Calculated properties

With r2SCAN+rVV10, we obtain for the neutral V_{Sr} defect in Sr8Sb5Cl (space group I-4) (Sr-rich) a formation energy of 3.22 eV.
With r2SCAN+rVV10, we obtain for the neutral V_{S} defect in Sc4Te5S (space group C2/m) (S-rich) a formation energy of 4.79 eV.
Calculations on the neutral V_{Ti} defect in TiWO4 (titanium tungsten oxide) (space group P2/m) (Ti-rich) with r2SCAN+U yield a formation energy of 5.69 eV.
With r2SCAN+rVV10, we obtain for the neutral V_{O} defect in NaReO4 (sodium perrhenate) (space group I41/a) (O-rich) a formation energy of 4.42 eV.
Calculations on the neutral V_{O} defect in Ba3FeNb2O9 (barium iron niobium oxide) (space group P-3m1) (O-rich) with r2SCAN meta-GGA yield a formation energy of 5.72 eV.
Calculations on the neutral V_{O} defect in Zn2ScSbO6 (space group R3) (O-rich) with r2SCAN meta-GGA yield a formation energy of 3.97 eV.
Calculations on a neutral O vacancy in CaVO2 (space group R-3m) (O-rich) with r2SCAN+U yield a formation energy of 6.63 eV.
With r2SCAN meta-GGA, we obtain for the neutral V_{Fe} defect in U3Fe2Ge7 (uranium iron germanide) (space group Cmmm) (Fe-rich) a formation energy of 0.19 eV.
With r2SCAN+rVV10, we obtain for the neutral V_{Se} defect in Tb4SnSe3 (terbium tin selenide) (space group I4/mmm) (Se-rich) a formation energy of 4.82 eV.
Calculations on a neutral Ca vacancy in Ca2Pd2Ge (space group Fdd2) (Ca-rich) with r2SCAN meta-GGA yield a formation energy of 2.04 eV.
With r2SCAN meta-GGA, we obtain for the neutral V_{S} defect in Y4SbS2 (space group Cmcm) (S-rich) a formation energy of 4.92 eV.
Calculations on the neutral V_{Se} defect in ZnBe3Se4 (zinc beryllium selenide) (space group I-42m) (Se-rich) with r2SCAN meta-GGA yield a formation energy of 4.37 eV.
With r2SCAN meta-GGA, we obtain for the neutral v_{O} defect in VMoO3 (vanadium molybdenum oxide) (space group R3c) (O-rich) a formation energy of 5.50 eV.
Calculations on a neutral O vacancy in Ba3Ru2IrO9 (space group R-3m) (O-rich) with r2SCAN meta-GGA yield a formation energy of 3.12 eV.
Calculations on the neutral V_{Pd} defect in Ti2Pd9Sb (titanium palladium antimonide) (space group P4/mmm) (Pd-rich) with r2SCAN meta-GGA yield a formation energy of 0.95 eV.
With r2SCAN meta-GGA, we obtain for the neutral V_{Ca} defect in intermetallic Ca2Pd2Ga (space group Fdd2) (Ca-rich) a formation energy of 2.46 eV.
With r2SCAN meta-GGA, we obtain for the neutral V_{O} defect in CaLaCoNbO6 (space group Pc) (O-rich) a formation energy of 5.79 eV.
Calculations on the neutral V_{N} defect in baddeleyite-type tantalum oxynitride (N-rich) with r2SCAN meta-GGA yield a formation energy of 3.04 eV.
Calculations on the neutral V_{Y} defect in Y4AgS2 (yttrium silver sulfide) (space group R-3m) (Y-rich) with r2SCAN meta-GGA yield a formation energy of 1.76 eV.
Calculations on the neutral V_{Cu} defect in stannite Cu2CdSiTe4 (Cu-rich) with r2SCAN+rVV10 yield a formation energy of 0.08 eV.
With r2SCAN meta-GGA, we obtain for the neutral V_{Se} defect in Zn4Se3S (space group R3m) (Se-rich) a formation energy of 3.77 eV.
With r2SCAN+rVV10, we obtain for the neutral V_{Zn} defect in intermetallic Sr2AgZn7 (space group P-4m2) (Zn-rich) a formation energy of 0.48 eV.
Calculations on the neutral V_{O} defect in Sr3MnTiO7 (strontium manganese titanium oxide) (space group Cmcm) (O-rich) with r2SCAN+U yield a formation energy of 3.14 eV.
With r2SCAN+rVV10, we obtain for the neutral V_{Ge} defect in LiGe2Te3 (space group C2/m) (Ge-rich) a formation energy of 0.46 eV.